First-principles data

Formula; Space group; System; Theory; Remark; Result
GeSb2Te4(0001) [R-3m] grown on CaCd2P2(0001) [P-3m1]; -; -; r2SCAN+rVV10 with HSE06 band edges; this method missed its lab check; "valence offset (film less substrate) -0.16 eV; conduction offset (film less substrate) -1.66 eV"
Ba3Sr2Pt; Immm; -; r²SCAN; -; resistivity times mean free path along worst axis 74.1 ×10⁻¹⁶ Ω m²
Y3RuSi3; C2/m; -; r²SCAN; -; net magnetic moment 0.00 μB/atom
Cs2GeF6(110) [Fm-3m] grown on C(110) [Fd-3m]; -; -; r2SCAN+rVV10 with HSE06 band edges; -; "valence offset (film less substrate) -3.47 eV; conduction offset (film less substrate) 0.01 eV"
UCu2Ba2Se5; C2/m; -; r2SCAN+rVV10 and PBEsol+U; -; "strongest infrared line 135 cm-1; strongest infrared line's intensity 441 km/mol; total infrared intensity 1590 km/mol; highest polar longitudinal frequency 223 cm-1"
BaSrPt8B2; P6/mmm; -; r²SCAN; -; "field gradient Vzz (B) -0.25 ×10²¹ V/m²; quadrupole coupling size (B) 0.242 MHz; highest NQR line (B) 0.121 MHz"
AuRuY2; P4/mmm; -; r²SCAN; -; "field gradient's asymmetry (Au) 0.00; quadrupole coupling size (Au) 107 MHz; highest NQR line (Au) 53.7 MHz"
ordered LiMg0.5Hg0.5F4; Cmmm; -; r²SCAN; -; "field gradient Vzz (Hg) 12.2 ×10²¹ V/m²; field gradient's asymmetry (Hg) 0.98; quadrupole coupling size (Hg) 114 MHz; highest NQR line (Hg) 65.5 MHz"
BaY2Si2O7F2; P-1; N on O's site, site 2i at 0.32 0.07 0.35, in the growth that favours it most; r2SCAN with HSE06 band edges; -; formation energy with Fermi level in mid gap 0.92 eV
Fe5As4; I4/m; -; r²SCAN; -; "spin wave stiffness 312 meV Å²; exchange stiffness 11 pJ/m"
LaNiPtSn2; P21/m; -; r²SCAN; -; "field gradient Vzz (Pt) 2.91 ×10²¹ V/m²; field gradient's asymmetry (Pt) 0.02"
Fe6Pd5Au; Immm; 197Au Mössbauer spectrum; r²SCAN; -; "quadrupole splitting (Au) 0.52 mm/s; field gradient Vzz (Au) 4.91 ×10²¹ V/m²; field gradient's asymmetry (Au) 0.16"